Ni₃InGa₂ [P6/mmm] / r²SCAN / resistivity at 300 K: 9.4 μΩ cm